At the r²SCAN level, the (0001) surface of CaYPd₄In₂ (space group P-6m2) (top layer Pd, then In) shows a work function φ of 4.26 eV.
At the r²SCAN level, the (001) surface of AlTi₂O₅ (space group Cmcm) (top layer half a plane of AlO, then O) shows a work function φ of 2.78 eV.
According to r²SCAN, the (110) surface of Ta₅Ni₄P₄ (space group I4/m) (top layer Ni, then Ta) has a work function φ of 4.10 eV.
According to r²SCAN, the (101) surface of SrPdPt (space group Imma) (ending in Sr over Pd2Pt) has a work function φ of 2.12 eV.
At the r²SCAN level, the (11-1) surface of Pr₂AlGe₆ (space group C2/m) (top layer 3 Ge, then 2 Pr) shows a work function φ of 4.10 eV.
According to r²SCAN, the (100) surface of RuIrPdPt (space group P4mm) (top layer IrPt, then RuPd) has a work function φ of 4.91 eV.
At the r²SCAN level, the (011) surface of Mo3Cr2MnB4 (space group Amm2) (ending in Cr over B) shows a work function φ of 4.10 eV.
According to r²SCAN, the (114) surface of Pt₄Zn₃Al (space group I4/mmm) (top layer Pt₄Zn₃Al, then Pt₄Zn₃Al) has a work function φ of 5.02 eV.
At the r²SCAN level, the (100) surface of Tb₂Ni₂Sn (space group P4/mbm) (top layer Tb, then Ni) shows a work function φ of 2.96 eV.
According to r²SCAN, the (001) surface of SrNi2P2 (space group I4/mmm) (ending in Sr over P) has a work function φ of 3.08 eV.
At the r²SCAN+rVV10 level, the (001) surface of Cu₂HgSnTe₂S₂ (space group C2) (top layer Te, then Cu) shows a work function φ of 5.63 eV.
According to r²SCAN, the (101) surface of Ba3Sc2O7 (space group I4/mmm) (ending in Ba over O, Ba and O) has a work function φ of 3.47 eV.
According to r²SCAN, the (10-10) surface of IrSn₄ (space group P3₁21) (top layer Sn, then Sn and IrSn₂) has a work function φ of 4.31 eV.
At the r²SCAN+rVV10 level, the (011) surface of LaYbSe₃ (space group Cmcm) (top layer Se, then Se, Se and La₂Yb₂) shows a work function φ of 6.08 eV.
According to r²SCAN, the (111) surface of GdTl₃ (space group Pm-3m) (top layer GdTl₃, then GdTl₃) has a work function φ of 3.77 eV.
At the r²SCAN level, the (100) surface of FeGa₃ (space group P4₂/mnm) (top layer FeGa₂, then FeGa₂) shows a work function φ of 4.44 eV.
According to r²SCAN, the (001) surface of Ba2MnZn2As2O2 (space group I4/mmm) (ending in half a plane of Ba over MnO2) has a work function φ of 2.00 eV.
According to r²SCAN+rVV10, the (101) surface of Ba2Bi3 (space group Immm) (ending in Bi over Ba) has a work function φ of 3.29 eV.
According to r²SCAN, the (100) surface of AuSn (space group P2₁/m) (top layer Au, then Sn) has a work function φ of 4.41 eV.
At the r²SCAN level, the (100) surface of fluorite-type PtAl₂ (space group Fm-3m) (top layer half a plane of Pt, then 2 Al) shows a work function φ of 4.17 eV.
According to r²SCAN, the (101) surface of WMo₅Al₂ (space group P-4m2) (top layer 2 Mo, then 2 Mo and WMo) has a work function φ of 3.82 eV.
According to r²SCAN, the (101) surface of CsV₂OS₂ (space group P4/mmm) (top layer half a plane of VO, then S) has a work function φ of 3.13 eV.
At the r²SCAN level, the (10-1) surface of Y4Mg3Ru2 (space group P2/m) (ending in Mg over YMg) shows a work function φ of 3.52 eV.
According to r²SCAN, the (211) surface of GdNi₄P₂ (space group P4₂/mnm) (top layer Ni, then NiP) has a work function φ of 4.06 eV.